With optB88-vdW, we obtain for CsSrSb (space group P4/nmm) a calculated band gap E_g of 1.22 eV.

Calculations on SnGe2SSe5 (space group Cm) with B3PW91 yield a calculated band gap E_g of 1.29 eV.

Calculations on the (110) face of NbWMo3 intermetallic (space group I4mm) (8.9 Å thick) with PBEsol yield a calculated band gap E_g of 0.00 eV.

With HSE06, we obtain for Cd2BiSbO6 (space group R3) a calculated band gap E_g of 2.87 eV.

With r²SCAN, we obtain for the (100) face of PdAg3 intermetallic (space group Pmmn) (4.7 Å thick) a calculated band gap E_g of 0.00 eV.

With PBEsol, we obtain for HoPdBi intermetallic (space group F-43m) a calculated band gap E_g of 0.00 eV.

Calculations on Sr2UCu2S5 (strontium uranium copper sulfide) (space group C2/m) with HSEsol yield a calculated band gap E_g of 1.45 eV.

With TASK, we obtain for Cu2Ga2TeS3 (space group C2) a calculated band gap E_g of 1.48 eV.

With vdW-DF2, we obtain for Na2AlScTeSe3 (space group C2/m) a calculated band gap E_g of 0.55 eV.

With HSE06, we obtain for Y4Sb3Bi (space group I4/mmm) a calculated band gap E_g of 0.00 eV.

With HISS, we obtain for Li5Cu intermetallic (space group Amm2) (remark: doubtful: it relaxed to a cell whose proportions differ from the given one's by over 8%) a calculated band gap E_g of 0.00 eV.

Calculations on TiTaSe4 (titanium tantalum selenide) (space group P-1) with PBEsol+DMFT yield a calculated band gap E_g of 0.00 eV.

Calculations on Sr3Ca3SnSi2 (strontium calcium tin silicide) (space group P-62c) with PBEsol yield a calculated band gap E_g of 0.00 eV.

With HSE06, we obtain for ScAg2InO4 (space group P-3m1) a calculated band gap E_g of 2.19 eV.

With HSE06, we obtain for the (110) surface of Pd4Te (space group P-421c) (11.4 Å film) a calculated band gap E_g of 0.00 eV.

With vdW-DF3-opt2, we obtain for the (10-10) face of Y3RhAl3Sn2 intermetallic (space group P-62m) (18.6 Å thick) a calculated band gap E_g of 0.00 eV.

Calculations on RuCu4Al2 intermetallic (space group I4mm) with HISS yield a calculated band gap E_g of 0.00 eV.

Calculations on the (010) surface of Ru2CoNiGe4 (space group Cm) (9.3 Å film) with HSEsol yield a calculated band gap E_g of 0.00 eV.

With HSE06+D3(BJ), we obtain for ZrSn3Te8 (space group P2/m) a calculated band gap E_g of 0.00 eV.

With GW (G₀W₀@PBEsol), we obtain for the (100) face of Sr4PbSe5 (strontium lead selenide) (space group I4/m) (9.8 Å thick) a calculated band gap E_g of 3.08 eV.

Calculations on Pd6Al intermetallic (space group R-3) with revTPSS yield a calculated band gap E_g of 0.00 eV.

Calculations on the MgCu2SiSSe3 (010) surface (space group Cm) (7.9 Å thick) with HSE12 yield a calculated band gap E_g of 3.02 eV.

With HSE06, we obtain for the (010) face of Ba4Ag2N (barium silver nitride) (space group P2_1/m) (3.8 Å thick) a calculated band gap E_g of 0.00 eV.

Calculations on the (10-10) surface of GaAl2P3 (space group P31m) (17.3 Å film) with r2SCAN+D3(BJ)-ATM yield a calculated band gap E_g of 2.00 eV.